Computed values

* Ba2HgWO6 (space group R-3): r2SCAN meta-GGA electron effective mass 0.44 m_0
* GaSeBr (space group Pnnm): r2SCAN meta-GGA electron effective mass 0.30 m_0
* rock-salt SrO (space group Fm-3m): r2SCAN meta-GGA electron effective mass 0.52 m_0 [measured: electron mass 0.77 m_e (polaron, Hall mobility)]
* NaNbN₂ (space group Fd3̄m): r²SCAN+rVV10 electron effective mass 0.16 m_0
* Th₂WTeO₁₀ (space group P1̄): r2SCAN meta-GGA electron effective mass 1.34 m_0
* Ga₄P₃SCl (space group Pmn2₁): r²SCAN+D4 electron effective mass 0.75 m_0
* SrMg₅Sb₄ (space group P3̄m1): r²SCAN+rVV10 electron effective mass 0.33 m_0
* Li₉Ag₃Sb₄ (space group P4̄3m): r2SCAN meta-GGA electron effective mass 0.61 m_0
* Li₃PS₄ (lithium thiophosphate) (space group I4̄3m): r²SCAN+rVV10 electron effective mass 0.63 m_0
* SrMnBr₄ (space group P2/m): r²SCAN+U+rVV10 electron effective mass 0.71 m_0
* In₂ZrSi₃O₉ (space group P6₃/m): r2SCAN meta-GGA electron effective mass 1.08 m_0
* perovskite strontium germanate: r2SCAN meta-GGA electron effective mass 0.19 m_0
* BiCuW₂O₈ (space group P1̄): r2SCAN meta-GGA electron effective mass 1.45 m_0
* Sr₂Mg(BO₃)₂ (space group C2/m): r2SCAN meta-GGA electron effective mass 0.69 m_0
* AuAlO2 (space group R-3m): r2SCAN meta-GGA electron effective mass 0.58 m_0
* SrGa2SnO6 (space group C2/m): r2SCAN meta-GGA electron effective mass 0.37 m_0
* Li₃Cd₂InS₄ (space group P3̄m1): r2SCAN meta-GGA electron effective mass 0.73 m_0
* Rb₂AgBr₃ (space group Pnma): r²SCAN+rVV10 electron effective mass 0.38 m_0
* LuCuTe₂ (space group P2₁/m): r²SCAN+rVV10 electron effective mass 0.49 m_0
* Ga₂IBr (space group Amm2): r²SCAN+D4 electron effective mass 0.30 m_0
* Sr₂PbO₄ (strontium orthoplumbate) (space group Pbam): r2SCAN meta-GGA electron effective mass 0.41 m_0
* Sr₃SnS₄ (space group Cmc2₁): r2SCAN meta-GGA electron effective mass 0.46 m_0
* FeHfTe (space group F4̄3m): r²SCAN+rVV10 electron effective mass 0.74 m_0
* CsCu₂Cl₃ (space group Cmcm): r²SCAN+rVV10 electron effective mass 0.45 m_0
* SnGeI₄ (space group P2/c): r2SCAN meta-GGA electron effective mass 0.35 m_0
* BaGa₂O₄ (barium gallate) (space group Cm): r2SCAN meta-GGA electron effective mass 0.40 m_0
* Ca₂SBr₂ (space group P3̄m1): r²SCAN+rVV10 electron effective mass 0.67 m_0
* AlSbO₄ (aluminum antimonate) (space group I4₁md): r2SCAN meta-GGA electron effective mass 0.33 m_0
* CsCaICl₂ (space group Cmcm): r²SCAN+rVV10 electron effective mass 0.81 m_0
* SrAg2GeSe4 (space group I222): r²SCAN+rVV10 electron effective mass 0.40 m_0
* SrIn₂P₂ (space group P6₃/mmc): r2SCAN meta-GGA electron effective mass 0.11 m_0
* TeO₂ (tellurium dioxide) (space group P2₁/c): r2SCAN meta-GGA electron effective mass 0.66 m_0